Nb3Si2 (P4/mbm), sodium at the silicon position, 1 in 12 by MN15-L -> density of states within about 0.4 eV of the Fermi energy 0.524 states/eV per atom
Ti5As2S (Pbam) by r²SCAN -> density of states within about 0.4 eV of the Fermi energy 0.687 states/eV per atom
ordered TiSi0.75Ge0.25 (P2/m) by HISS -> density of states within about 0.4 eV of the Fermi energy 0.363 states/eV per atom
Hf5TiC6 (P4/mmm) by LDA -> density of states within about 0.4 eV of the Fermi energy 0.152 states/eV per atom
Y5Ge3 (P63/mcm), lanthanum at the yttrium position (8-fold site), 1 in 20 by HSE -> density of states within about 0.4 eV of the Fermi energy 0.420 states/eV per atom
CaCo2SiP (I4mm), Rh substituting for Co, 1 in 10 by GGA-PBEsol -> density of states within about 0.4 eV of the Fermi energy 0.609 states/eV per atom
PtPb3Bi (P42/mnm) by LDA -> density of states within about 0.4 eV of the Fermi energy 0.437 states/eV per atom
Ru5Ni3 (P3m1) by PBEsol+SOC -> density of states within about 0.4 eV of the Fermi energy 1.218 states/eV per atom